r2SCAN run on Ruddlesden-Popper Ca₃Ti₂O₇ finished: ρ = 3.82 g/cc, decomposition energy ΔEd (compound minus competing phases) = 11 meV/atom, cohesion energy = 6.35 eV per atom [experimental value: density 3.75 g/cm³ (annealed at 1200 C)]
r²SCAN+rVV10 run on Cd1 I6 Tl4 (P4/mnc) finished: ρ = 6.94 g/cc, decomposition energy ΔEd (compound minus competing phases) = -13 meV/atom, cohesion energy = 2.48 eV per atom
r2SCAN run on O12 Sc4 Zr3 (R-3) finished: ρ = 4.68 g/cc, decomposition energy ΔEd (compound minus competing phases) = 89 meV/atom, cohesion energy = 7.25 eV per atom
r2SCAN run on O4 Ra1 Sn3 (P-62c) finished: ρ = 6.59 g/cc, decomposition energy ΔEd (compound minus competing phases) = 11 meV/atom, cohesion energy = 4.64 eV per atom
r2SCAN run on Nb2 Os1 Re1 (Fm-3m) finished: ρ = 14.50 g/cc, decomposition energy ΔEd (compound minus competing phases) = 19 meV/atom, cohesion energy = 7.42 eV per atom, density of states at the Fermi level = 0.73 per eV per atom
r²SCAN+rVV10 run on Se2 Tb3 (R-3m) finished: ρ = 7.99 g/cc, decomposition energy ΔEd (compound minus competing phases) = 9 meV/atom, density of states at the Fermi level = 0.46 per eV per atom
r2SCAN run on Cd1 Fe1 O3 (Pnma) finished: ρ = 6.88 g/cc, decomposition energy ΔEd (compound minus competing phases) = 16 meV/atom, cohesion energy = 4.20 eV per atom, density of states at the Fermi level = 0.08 per eV per atom
r2SCAN run on ilmenite CdSnO₃ finished: ρ = 7.12 g/cc, decomposition energy ΔEd (compound minus competing phases) = 0 meV/atom, cohesion energy = 4.18 eV per atom [experimental value: CdSnO3 (perovskite type, Pnma): density 7.615 g/cm³ (X-ray cell volume)]
r²SCAN+rVV10 run on Ba3 O1 Te2 (P4/nmm) finished: ρ = 4.90 g/cc, decomposition energy ΔEd (compound minus competing phases) = 175 meV/atom, cohesion energy = 4.63 eV per atom
r2SCAN run on Ti5Rh (P4/mmm) finished: ρ = 5.77 g/cc, decomposition energy ΔEd (compound minus competing phases) = 50 meV/atom, cohesion energy = 5.09 eV per atom, density of states at the Fermi level = 0.78 per eV per atom
r2SCAN run on Ba2AuBi (Fm-3m) finished: ρ = 7.76 g/cc, decomposition energy ΔEd (compound minus competing phases) = 26 meV/atom, cohesion energy = 3.48 eV per atom
r2SCAN run on Ag16 Cd7 Ge8 Se24 Tc1 Te8 (Cm) finished: ρ = 5.72 g/cc, decomposition energy ΔEd (compound minus competing phases) = 62 meV/atom, cohesion energy = 2.93 eV per atom
r2SCAN run on Ti35W (P-6m2) finished: ρ = 4.98 g/cc, decomposition energy ΔEd (compound minus competing phases) = 48 meV/atom, cohesion energy = 4.74 eV per atom, density of states at the Fermi level = 0.99 per eV per atom
r²SCAN+rVV10 run on HfCl (R-3m) finished: ρ = 8.19 g/cc, decomposition energy ΔEd (compound minus competing phases) = -128 meV/atom, cohesion energy = 5.53 eV per atom, density of states at the Fermi level = 0.18 per eV per atom
r2SCAN run on orthorhombic SrMoO₃ finished: ρ = 6.08 g/cc, decomposition energy ΔEd (compound minus competing phases) = -9 meV/atom, cohesion energy = 5.83 eV per atom, density of states at the Fermi level = 0.30 per eV per atom [experimental value: SrMoO3 (perovskite, Pm-3m): density 6.12 g/cm³ (from unit-cell volume)]
r²SCAN+U+rVV10 run on tapiolite-(Mn) (MnTa₂O₆) finished: ρ = 8.06 g/cc, decomposition energy ΔEd (compound minus competing phases) = 10 meV/atom [experimental value: MnTa2O6 (tantalite, Pbcn): density 8.1 g/cm³]